DFT results

compound & method & R(Sn-H_LG) in the reactant, LG = leaving group [Å] & total bond order to the leaving ligand (Wiberg-Mayer analysis) & inverse compliance constant of the breaking bond [N/m] & Bader charge of the leaving ligand in the reactant [e] & vertical bond dissociation energy, electronic energy only [kJ/mol] \\
\hline
gas-phase reaction SnH2(NMe2)2 → SnH(NMe2)2 + H & PBE0-D3(BJ) & 1.718 & 0.89 & 210 & -0.36 & 304 \\